First-principles data

Formula; Case; Theory; Remark; Result
polar o-phase (Pca21) ZrO2 (001) film with 6 layers of metal ions and vacuum on both sides; polar axis along c, 1×2 cell of 53 Å² with 2 Nd on Zr sites in the middle layers, 1 O vacancy, and 2 each of OH⁻ added on the positive face and H⁺ on the negative face; r2SCAN+rVV10; "not checked against measurements; includes a rearrangement of a face"; E_sol(Nd), hexagonal Nd2O3 consumed, monoclinic ZrO2 released 0.010 eV per Nd
M-phase (P21/c) Hf0.5Zr0.5O2 (001) film with 6 layers of metal ions and vacuum on both sides; Hf and Zr alternating by plane, 2×1 in-plane cell, bare surfaces, substitutional Nd on Hf (2) and O vacancies (1) per 53 Å² cell, dopants in the outermost cation layer at the face with the lower undoped vacuum level; r2SCAN on r2SCAN+rVV10 geometries; "not checked against measurements; includes a lasting rearrangement of the host"; "E_sol(Nd), hexagonal Nd2O3 consumed, monoclinic HfO2 released -0.490 eV per Nd; Δ(ΔE_vac) on doping (higher minus lower vacuum-level face of the undoped film) 1.44 eV"